DFT results

Zn₉Rh₂Ca in I4₁/amd | DFT-r2SCAN | permittivity at 633 nm (ε1) -8.8 | permittivity at 633 nm (ε2) 16
L12 GaPu₃ | DFT-r2SCAN | permittivity at 633 nm (ε1) -3.9 | permittivity at 633 nm (ε2) 31
CuPdCa₂Sb₂ in P6̄m2 | DFT-r2SCAN | permittivity at 633 nm (ε1) 5.5 | permittivity at 633 nm (ε2) 13
Y5Au2Sb in I4/mcm | DFT-r2SCAN | permittivity at 633 nm (ε1) -2.7 | permittivity at 633 nm (ε2) 12
Pd₂Ba₃P₂ in Immm | r²SCAN+rVV10 | permittivity at 633 nm (ε1) 10 | permittivity at 633 nm (ε2) 11
Y₄AsP₃ in Cmmm | DFT-r2SCAN | permittivity at 633 nm (ε1) 7.9 | permittivity at 633 nm (ε2) 10
CoVAs in F4̄3m | DFT-r2SCAN | permittivity at 633 nm (ε1) 19 | permittivity at 633 nm (ε2) 15
Sn₃Mg₆Ca₂ in P6̄2m | DFT-r2SCAN | permittivity at 633 nm (ε1) 8.7 | permittivity at 633 nm (ε2) 26